First-principles data

Within r2SCAN+rVV10, CdAl4As2S4 (C222) is found to have a net magnetic moment μ of 0.00 Bohr magnetons per atom.

Within r2SCAN+rVV10, MnIn4ON4 (Cmc21, no. 36) is found to have a net magnetic moment μ of 0.00 Bohr magnetons per atom.

Within r²SCAN, the (331) surface of ZrAl2 (Fd-3m) is found to have a WF of 3.83 eV.

Within r²SCAN, the Pd5B2 (201) surface (C2/c, no. 15) is found to have a γ_surf of 1.69 J m⁻².

Within r²SCAN, PaPt8 (I4/mmm, no. 139) is found to have a mean atomic volume of 16.5 Å³/atom.

Within r2SCAN+U, barium chromate(V) (Ba3Cr2O8) (C2, no. 5) (element: O) is found to have an energy to create one oxygen vacancy on a crystal facet of 3.77 eV.

Within r2SCAN+U, CuMn6O13 (P-1, no. 2) is found to have a mean atomic volume of 10.7 Å³/atom.

YCuSeS (Pnma, no. 62) was studied in r²SCAN, where its mean atomic volume equals 22.1 Å³/atom.